Computed values

r²SCAN+rVV10 gives BaHfTe2 (P6_3/mmc) (remark: the magnetic order is undecided) a largest atom-resolved magnetic moment of 0.03 μ_B, a spontaneous magnetization of 0.01 T and a spin polarization ratio at the Fermi energy (absolute value) of 11 %. HSE06 predicts that Li3CuGa4Si8O24 (C2) has a theoretical band gap of 3.5 eV. r²SCAN gives beryllium sulfide (R3m) a ΔHf of -1.2 eV atom⁻¹. Experiment gives BeS (zincblende, F-43m) a formation enthalpy of -56 kcal/mol (298.15 K, solution calorimetry). GGA-PBEsol gives Ca2GeSiN4 (I-4) an atomic volume of 12 Å³ per atom. r²SCAN gives the (013) surface of SiO2 (Ibam) a γ_surf of 1.8 J/m^2. Measurements on SiO2 (amorphous) find a mean surface energy of 0.27 J/m² (surface enthalpy). r²SCAN gives LiCu4Mg5(SO4)5F5 (P-1) a bulk elastic modulus of 62 GPa. r²SCAN gives magnesium tantalate (Pbcn) a net magnetic moment μ of 0.0 μB/atom. r²SCAN predicts that the (11-20) surface of Be6BN4 (P3m1) has a γ_surf of 1.4 J/m^2.